Calculated properties

Compound & Space group & System & Functional & Remark & Result \\
\hline
zirconium diselenide (ZrSe2) & R-3m, No. 166 & (0001)-plane biaxial strain: +1.5% & PET-OMat-S+D3(BJ) (machine-learned potential) & - & energy difference ΔE with respect to the unstrained lattice 4.108 meV/atom; ⟨σ∥⟩ (tension positive) 1.748 GPa \\
MoSbBi & I4/mmm & at 2 GPa & rVV10 & without LO-TO splitting & top zone-centre optical mode 224 1/cm \\
PbZn3Se3Te & R3m, No. 160 & keeping the CdZn3Se3Te lattice & PBEsol & without LO-TO splitting & top zone-centre optical mode 247 1/cm \\
nickel metasilicate (NiSiO3) & R-3, No. 148 & ε_[0001] = -0.75%, uniaxial & DD-RSH-CAM & - & calculated Eg 7.8 eV \\